Calculated properties

Q: What does DFT (PBEsol) give for Sb on In's site in zinc-blende InP (F-43m) (charge +1, 1 unpaired electron) (remark: from a small supercell, whose images affect the defect strongly)?
A: The Sb-P bond length (3 nearest P atoms) is 2.61 Å, the Sb–P bond-stretching stiffness for each of the 3 P atoms closest to Sb is 4.4 eV/Å², the 4th shortest Sb–P interatomic distance is 2.61 Å and the bond-stretching force constant k between Sb and its 4th closest P atom is 4.8 eV/Å².

Q: What does DFT (PBEsol) give for a Sb dopant on a B site in c-BP (neutral) (remark: rough, as its electronic state depends on the k-points)?
A: The Sb-P bond length (4 nearest P atoms) is 2.40 Å and the Sb–P bond-stretching stiffness for each of the 4 P atoms closest to Sb is 12.4 eV/Å².